{"formula": "ordered ZnS0.2Te0.8", "sg": "I-4", "xc": "Stillinger-Weber (force field)", "elastic stiffness c44 [GPa]": 30.35, "νH": 0.330, "longitudinal sound speed in the polycrystalline material [km s⁻¹]": 4.401, "shear sound speed (polycrystalline) [km s⁻¹]": 2.215, "Debye temperature ΘD from the average sound velocity [K]": 248.0}
{"formula": "Ti2Mn2CSi2", "sg": "I4/mmm", "case": "at the lattice parameters of Mn2Zr2CSi2", "xc": "PET-OMat-S (machine-learned potential)", "elastic stiffness c44 [GPa]": 44.80, "νH": 0.232, "longitudinal sound speed in the polycrystalline material [km s⁻¹]": 6.142, "shear sound speed (polycrystalline) [km s⁻¹]": 3.629, "Debye temperature ΘD from the average sound velocity [K]": 496.2}